First-principles data

K2PdBrF3 (Amm2) by r2SCAN+rVV10 => density 3.92 g/cm³, decomposition energy ΔEd (compound minus competing phases) 0 meV per atom, atomization energy per atom 3.63 eV/atom
Li2CaGe (Pmmn) by DFT (r2SCAN) => density 2.51 g/cm³, decomposition energy ΔEd (compound minus competing phases) -33 meV per atom, atomization energy per atom 2.80 eV/atom, density of states at the Fermi energy 0.11 per eV per atom